Relaxed structures from a DFT study of Nb on Sn's site next to Zn on Sn's site in SnO2 (P42/mnm)

They can include metastable forms and reference structures, such as a clean host or a free molecule. Learned potentials proposed many of the starting structures, and made any amorphous part.

A periodic cell (NbO80Sn38Zn, net moment 1 μB), relaxed in HSEsol:
120
Lattice="9.4363 -4.7181 -6.3447 -4.7181 -9.4363 6.3447 -9.4363 4.7181 -6.3447" pbc="T T T"
O 0.947 -0.946 -11.262
O 1.445 -3.276 -9.526
O -1.426 -1.414 -9.523
Zn 0.16 -0.16 -9.508
O -3.258 1.447 -9.512
Sn -2.322 -2.339 -7.959
O -3.816 -5.634 -7.924
O -0.91 -3.81 -7.924
O 3.797 -3.808 -7.937
Sn 2.351 -2.358 -7.921
O -3.79 -0.912 -7.931
O 0.944 -0.943 -7.862
O -5.621 0.921 -7.935
O -3.26 -3.259 -6.361
O -1.449 -1.41 -6.35
Sn -4.716 -0.008 -6.352
O -3.259 1.44 -6.361
O -3.3 -8.015 -6.348
O -1.462 -6.17 -6.323
O 3.274 -6.161 -6.343
Sn -4.719 -4.692 -6.347
Sn -0.004 -4.729 -6.338
Sn 4.712 -4.711 -6.345
O 1.459 -3.302 -6.324
O 6.121 -3.236 -6.348
O -6.164 -1.446 -6.347
Sn 0.079 -0.079 -6.3
O -7.966 1.398 -6.346
Nb -4.723 -9.428 -6.226
O -5.668 -8.485 -4.966
O -0.933 -8.529 -4.752
O 3.795 -8.524 -4.763
Sn 2.356 -7.077 -4.757
Sn -7.096 -7.05 -4.766
O -3.817 -5.627 -4.769
O 0.91 -5.638 -4.751
O 5.644 -5.62 -4.767
O -5.632 -3.79 -4.751
O -0.91 -3.789 -4.759
Sn -7.081 -2.357 -4.757
Sn -2.358 -2.354 -4.763
O -8.531 -0.926 -4.757
O -3.796 -0.915 -4.761
O -5.61 0.903 -4.758
Sn -7.053 2.326 -4.765
Sn -2.394 -7.092 -4.731
Sn 7.102 -7.05 -4.734
O 3.813 -3.811 -4.743
Sn 2.375 -2.382 -4.742
O 0.94 -0.939 -4.694
O -1.447 -10.891 -3.182
Sn -0.002 -9.45 -3.175
Sn 4.718 -9.427 -3.173
O -3.319 -7.997 -3.177
O 1.439 -7.999 -3.176
O 6.162 -7.996 -3.174
O -6.159 -6.168 -3.169
O -1.451 -6.152 -3.173
O 3.277 -6.165 -3.171
Sn -9.477 -4.682 -3.177
Sn -4.713 -4.716 -3.173
Sn -0.007 -4.72 -3.17
Sn 4.73 -4.727 -3.168
O -8.007 -3.266 -3.171
O -3.272 -3.27 -3.172
O 1.446 -3.285 -3.156
O -10.888 -1.437 -3.175
O -6.16 -1.442 -3.171
O -1.444 -1.438 -3.163
Sn -9.437 0.005 -3.174
Sn -4.707 -0.006 -3.168
O -3.252 1.431 -3.172
Sn 2.37 -11.796 -1.581
O 0.918 -10.356 -1.594
O -5.651 -8.503 -1.559
O -0.92 -8.535 -1.587
O 3.8 -8.511 -1.592
Sn -2.384 -7.109 -1.615
Sn 2.35 -7.08 -1.588
Sn -7.146 -7 -1.592
O -8.548 -5.584 -1.592
O -3.806 -5.626 -1.585
O 0.904 -5.646 -1.588
O -10.377 -3.79 -1.573
O -5.639 -3.8 -1.588
O -0.909 -3.792 -1.58
Sn -7.082 -2.355 -1.586
Sn -2.357 -2.361 -1.581
Sn 2.348 -2.357 -1.575
Sn -11.803 -2.34 -1.579
O -8.53 -0.921 -1.586
O -3.791 -0.91 -1.576
O 0.899 -0.899 -1.528
O -1.423 -10.901 0.021
O 3.243 -10.828 -0.003
Sn 0 -9.444 -0.005
O -3.316 -7.978 -0.007
O 1.44 -7.996 0.002
O -10.846 -6.189 -0.002
O -6.154 -6.164 -0.017
O -1.463 -6.172 -0.019
Sn -9.453 -4.703 0.014
Sn -4.708 -4.702 -0.002
Sn -0.008 -4.735 -0.002
O -8.001 -3.269 0.002
O -3.262 -3.256 0.015
O -1.413 -1.421 -0.005
O 0.903 -10.33 1.606
O -5.609 -8.542 1.59
O -0.942 -8.514 1.57
Sn -7.054 -7.092 1.582
Sn -2.374 -7.065 1.579
O -8.509 -5.641 1.58
O -3.812 -5.629 1.583
O -0.91 -3.8 1.577
O -1.446 -10.878 3.188
Sn -4.719 -9.432 3.213
O -3.279 -7.985 3.182
O -6.146 -6.174 3.171
O -5.617 -8.533 4.82

A periodic cell (NbO80Sn38Zn, charge -1), relaxed in HSEsol:
120
Lattice="9.4363 -4.7181 -6.3447 -4.7181 -9.4363 6.3447 -9.4363 4.7181 -6.3447" pbc="T T T"
Nb -0.001 0 -12.565
O 0.944 -0.947 -11.288
O 1.444 -3.281 -9.532
O -1.432 -1.433 -9.547
O -3.276 1.455 -9.533
Zn -0.001 0 -9.42
Sn -2.314 -2.314 -7.959
O -3.807 -5.646 -7.927
O -0.914 -3.811 -7.929
O 3.78 -3.796 -7.94
Sn 2.325 -2.331 -7.929
O -3.803 -0.906 -7.934
O 0.93 -0.934 -7.876
O -5.64 0.914 -7.939
O -3.296 -8.018 -6.354
Sn -4.71 -4.699 -6.351
O -3.268 -3.261 -6.37
O 6.123 -3.239 -6.352
Sn -4.715 0.003 -6.35
Sn -0.001 0 -6.371
O -1.453 -6.176 -6.334
O 3.267 -6.156 -6.346
Sn -0.005 -4.725 -6.343
Sn 4.695 -4.694 -6.347
O 1.456 -3.306 -6.332
O -6.162 -1.444 -6.347
O -1.449 -1.447 -6.33
O -7.972 1.399 -6.35
O -3.299 1.464 -6.331
O -5.663 -8.489 -4.944
O -0.91 -8.534 -4.777
O 3.807 -8.513 -4.756
Sn -7.092 -7.054 -4.766
Sn 2.358 -7.077 -4.758
O -3.801 -5.626 -4.773
O 0.91 -5.641 -4.756
O 5.627 -5.621 -4.777
O -5.626 -3.789 -4.758
O -0.922 -3.806 -4.759
Sn -7.078 -2.359 -4.76
Sn -2.365 -2.361 -4.766
Sn 2.344 -2.352 -4.757
O -8.53 -0.929 -4.758
O -3.808 -0.918 -4.755
O -5.631 0.899 -4.756
Sn -7.063 2.336 -4.766
Sn -2.373 -7.099 -4.739
Sn 7.09 -7.055 -4.739
O 3.788 -3.799 -4.748
O 0.909 -0.913 -4.743
O -1.443 -10.891 -3.189
Sn -0.009 -9.442 -3.176
Sn 4.727 -9.432 -3.171
O -3.287 -8.003 -3.202
O 1.44 -7.994 -3.175
O 6.16 -7.995 -3.167
O -6.163 -6.155 -3.188
O -1.443 -6.159 -3.167
O 3.277 -6.16 -3.175
Sn -9.438 -4.722 -3.167
Sn -4.716 -4.726 -3.176
Sn -0.011 -4.722 -3.171
Sn 4.726 -4.712 -3.176
O -7.992 -3.277 -3.172
O -3.276 -3.275 -3.172
O 1.428 -3.271 -3.167
O -10.88 -1.443 -3.172
O -6.164 -1.441 -3.172
O -1.45 -1.442 -3.165
Sn -9.439 0.008 -3.176
Sn -4.718 0.004 -3.167
Sn -0.001 0 -3.154
O -3.265 1.439 -3.164
Sn 2.374 -11.797 -1.581
O 0.921 -10.35 -1.594
O -0.917 -8.53 -1.589
O 3.801 -8.517 -1.593
Sn -7.044 -7.105 -1.584
Sn -2.405 -7.122 -1.614
Sn 2.358 -7.077 -1.591
O -8.499 -5.64 -1.595
O -3.806 -5.625 -1.584
O 0.916 -5.637 -1.593
O -10.351 -3.811 -1.576
O -5.625 -3.791 -1.59
O -0.912 -3.79 -1.582
Sn -11.791 -2.361 -1.583
Sn -7.078 -2.359 -1.588
Sn -2.365 -2.357 -1.583
Sn 2.343 -2.357 -1.581
O -8.531 -0.927 -1.589
O -3.805 -0.907 -1.576
O -5.649 -8.502 -1.531
O 0.896 -0.9 -1.536
O -1.421 -10.899 0.014
O 3.253 -10.835 -0.005
Sn -0.004 -9.439 -0.006
O -3.27 -7.989 0.015
O 1.443 -7.992 -0.003
O -10.843 -6.197 -0.007
O -1.452 -6.175 -0.025
O -6.175 -6.13 0.013
Sn -9.415 -4.742 -0.002
Sn -4.714 -4.711 0.002
Sn -0.01 -4.737 -0.006
O -7.987 -3.28 -0.001
O -3.266 -3.26 0.011
O -1.423 -1.418 -0.009
O 0.911 -10.335 1.588
O -5.628 -8.523 1.602
O -0.911 -8.518 1.59
Sn -7.063 -7.083 1.588
Sn -2.355 -7.075 1.579
O -8.508 -5.637 1.597
O -3.798 -5.629 1.586
O -0.918 -3.81 1.571
O -1.455 -10.875 3.18
O -3.269 -7.994 3.18
O -6.148 -6.165 3.178
O -5.615 -8.536 4.808
